Calculated properties

We ran r2SCAN + spin-orbit coupling on C10H10Br4MnN2 (C2/c, monoclinic) and found that its Mn orbital moment for magnetization along [1 0 −0.72] is 0.014 μ_B and its μ_orb of Mn (spins ∥ b) is 0.012 μ_B.
We ran r2SCAN + spin-orbit coupling on Pd12Pt3Al (P4/mmm) and found that its magnetocrystalline anisotropy constant is -0.67 MJ/m³ and its E_MAE is -0.12 meV per magnetic atom.
When conduction-band electrons in LaLuO3 (R-3c, rhombohedral) is calculated with HSE06 + spin-orbit coupling, the S at carrier concentration 1e+18 cm⁻³ and T = 900 K is -663 uV/K, the S at carrier concentration 1e+19 cm⁻³ and T = 900 K is -466 uV/K, the S at carrier concentration 1e+20 cm⁻³ and T = 900 K is -283 uV/K and the S at carrier concentration 1e+21 cm⁻³ and T = 900 K is -147 uV/K.
When K3Tm2BiTe6 (C2/m) is calculated with DFT-HSE06 (remark: 4f levels left out), the theoretical E_gap with SO coupling is 1.93 eV and the theoretical lowest direct bandgap including spin-orbit interaction is 1.94 eV.
We ran HSE06 + spin-orbit coupling on p-type carriers in C3H5LiO2 (P21/c, monoclinic) (remark: The holes are so heavy that they may hop rather than move in bands, which the calculation assumes) and found that its S at carrier concentration 1e+18 cm⁻³ and T = 300 K is 838 uV/K, its S at carrier concentration 1e+19 cm⁻³ and T = 300 K is 639 uV/K, its S at carrier concentration 1e+20 cm⁻³ and T = 300 K is 441 uV/K and its S at carrier concentration 1e+21 cm⁻³ and T = 300 K is 244 uV/K.
When Sr5In3 (I4/mcm) is calculated with DFT-r2SCAN, the interband imaginary permittivity ε″ at 0.5 eV is 50, the interband imaginary permittivity ε″ at 0.75 eV is 27, the interband imaginary permittivity ε″ at 1 eV is 14, the interband imaginary permittivity ε″ at 1.25 eV is 16, the interband imaginary permittivity ε″ at 1.5 eV is 18 and the interband imaginary permittivity ε″ at 2 eV is 17.
When ZnIn2Se2S2 (P1, triclinic) is calculated with r2SCAN+rVV10 and r2SCAN, the polaron-renormalized hole effective mass is 0.68 m0.
We ran DFT-r2SCAN on Ti2CrIr2AuAl2 (P-4m2, tetragonal) and found that its zz component of the Au electric-field-gradient tensor in its principal axis system is 2.66 ×10²¹ V/m², its EFG asymmetry parameter η at the Au site is 0.00, its absolute value of eQV_zz/h at the gold nucleus is 35.1 MHz and its highest zero-field quadrupole resonance frequency of the Au nuclei is 17.6 MHz.
When a film of Pd3S (001) on Lu (10-10) is calculated with r2SCAN+rVV10 (remark: the work of separation and contact potential missed their lab checks), the separation work is 4.32 J/m² and the CPD is 1.48 eV.
We ran r2SCAN+rVV10 on MgMnSe2 (R3m) and found that its rms thermal displacement of Mg atoms parallel to c at 298 K is 0.136 Å, its root mean square atomic displacement (Mg, ⊥ c, 298 K) is 0.127 Å, its rms thermal displacement of Mn atoms parallel to c at 298 K is 0.132 Å, its root mean square atomic displacement (Mn, ⊥ c, 298 K) is 0.131 Å, its rms thermal displacement of Se atoms parallel to c at 298 K is 0.126 Å and its root mean square atomic displacement (Se, ⊥ c, 298 K) is 0.121 Å.
When a film of WN (10-10) on Pd3S (001) is calculated with r2SCAN+rVV10, the separation work is 1.55 J/m².
When CaFe2Ge2 (C2/m, monoclinic) is calculated with r2SCAN + spin-orbit coupling, the μ_orb of Fe (spins ∥ b) is 0.061 μ_B, the μ_orb of Ge (spins ∥ b) is 0.002 μ_B, the Fe orbital moment for magnetization along [0.58 0 1] is 0.060 μ_B and the Ge orbital moment for magnetization along [0.58 0 1] is 0.003 μ_B.
We ran r2SCAN + spin-orbit coupling on Co3RhAs4 (Pm) and found that its E_MAE is 0.0069 meV per magnetic atom.
We ran DFT-r2SCAN on AgSc(SeO4)2 (C2/m, monoclinic) (T/K = 300) and found that its median mean free path of heat-carrying phonons is 1.7 nm and its thermal-conductivity-weighted median phonon lifetime is 0.88 ps.
When a nickel atom occupying a scandium lattice site in Y3ScO6 (Cmc21, orthorhombic) (optimal growth conditions for forming the defect) is calculated with r2SCAN with HSE06 band edges, the defect formation energy E^f for a mid-gap Fermi level is 0.08 eV.
We ran r2SCAN + spin-orbit coupling on MnRhIrPt (Pmmm, orthorhombic) and found that its magnetocrystalline anisotropy constant is 0.28 MJ/m³ and its E_MAE is 0.099 meV per magnetic atom.
When p-type carriers in ZrP2 (Pnma, orthorhombic) is calculated with HSE06 + spin-orbit coupling, the S at carrier concentration 1e+20 cm⁻³ and T = 600 K is -4 uV/K.
We ran DFT-r2SCAN on the interface between a-Al0.9Hf0.1O1.55 and 1L MoTe2 (remark: a learned potential made the glass; this method failed its lab check) and found that its volumetric mass density of the gate dielectric is 3.883 g/cc and its insulator ε_∞ is 2.891.
We ran DFT-r2SCAN on Ca2PtGa3 (Cm) and found that its zz component of the Pt electric-field-gradient tensor in its principal axis system is 13.6 ×10²¹ V/m² and its EFG asymmetry parameter η at the Pt site is 0.75.
When YSe2 (P21/c, monoclinic) is calculated with r2SCAN + spin-orbit coupling (remark: The undoped crystal's own electrons and holes change the coefficient by 10 μV/K or more up to 10¹⁹ per cm³ at 600 K and up to 10¹⁹ at 900 K, and the second set's often at heavier doping and lower temperature too. Those values hang on the gap, and on giving electrons and holes the same relaxation time. r2SCAN usually makes a gap too narrow. HSE06 gives these bands a gap of 0.54 eV), the intrinsic thermopower along the third most conductive direction at 600 K is -352 uV/K and the intrinsic thermopower along the third most conductive direction at 900 K is -288 uV/K.
We ran DFT-r2SCAN on PdAu2Zn2 (R-3m, rhombohedral) and found that its absolute value of eQV_zz/h at the gold nucleus is 11.0 MHz and its highest zero-field quadrupole resonance frequency of the Au nuclei is 5.48 MHz.
When Fe2As3Se (Pm, monoclinic) is calculated with r2SCAN + spin-orbit coupling, the magnetocrystalline anisotropy constant is 0.080 MJ/m³ and the E_MAE is 0.024 meV per magnetic atom.
We ran r2SCAN with independent particles and G0W0's gap, at 589 nm on γ-CuBr (F-43m) (on the r2SCAN structure) and found that its refractive index n is 2.19 and its birefringence Δn is 0.000. Experiment gives CuBr (F-43m) a refractive index of 2.16 (zincblende, single crystal, at 535 nm, 298 K).
When conduction-band electrons in CaSb2Te4 (R-3m, rhombohedral) is calculated with r2SCAN + spin-orbit coupling (remark: The undoped crystal's own electrons and holes change the coefficient by 10 μV/K or more up to 10¹⁸ per cm³ at 600 K and up to 10¹⁹ at 900 K, and the second set's often at heavier doping and lower temperature too. Those values hang on the gap, and on giving electrons and holes the same relaxation time. r2SCAN usually makes a gap too narrow. HSE06 gives these bands a gap of 0.53 eV), the S at carrier concentration 1e+21 cm⁻³ and T = 300 K is -27 uV/K.
When In12Sn6Bi (R-3m, rhombohedral) is calculated with DFT-r2SCAN, the E_above_hull is 94 meV per atom.
When amorphous Ni41Cu24Al23P12 is calculated with DFT-r2SCAN (remark: a learned potential made the glass; the density missed its lab check), the E is 113.971 GPa.
When conduction-band electrons in Re2SbO6 (C2/c, monoclinic) is calculated with HSE06 + spin-orbit coupling, the highest power factor normalised by the relaxation time at 600 K is 0.44 ×10¹⁰ W/(m K² s).
We ran r2SCAN+rVV10 on gold-197 Mössbauer spectra of K3AgAu2Cl9 (P-3m1, trigonal) and found that its ΔE_Q(Au) is 0.09 mm/s, its zz component of the Au electric-field-gradient tensor in its principal axis system is 0.87 ×10²¹ V/m² and its EFG asymmetry parameter η at the Au site is 0.00.
When YNb2Fe2 (I4/mmm, tetragonal) is calculated with DFT-r2SCAN (remark: The state that began with all its spins parallel has lost its moments, and lies 37 meV per spin above this order in r2SCAN, which is far less than parallel spins do in the model. So its spins don't follow the model, and none of these values can be relied on), the mean spins by Hirshfeld partitioning (Fe) is 1.46 μB.
When SrNi2IrGa4 (R-3m, rhombohedral) is calculated with DFT-r2SCAN, the zz component of the Ir electric-field-gradient tensor in its principal axis system is -3.71 ×10²¹ V/m², the EFG asymmetry parameter η at the Ir site is 0.00 and the absolute value of eQV_zz/h at the iridium nucleus is 73.3 MHz.
When a film of CuInS2 (110) on CdZnTe2 (100) [zincblende (110)] is calculated with r2SCAN+rVV10, the separation work is 0.45 J/m² and the interfacial dipole is 0.43 eV.
When Ca2Ni3PtSn4 (P-4m2) is calculated with DFT-r2SCAN, the zz component of the Pt electric-field-gradient tensor in its principal axis system is 3.88 ×10²¹ V/m² and the EFG asymmetry parameter η at the Pt site is 0.00.